Formula & Space group & Case & Method & Remark & Distance from the Mg atom to its nearest neighbour, As (charge 0) [Å] \\
\hline
luzonite Ga3AlAs4 & P-43m & interstitial Mg, an ordered alloy & r2SCAN meta-GGA & the guest may have taken a host atom's site & 2.43 \\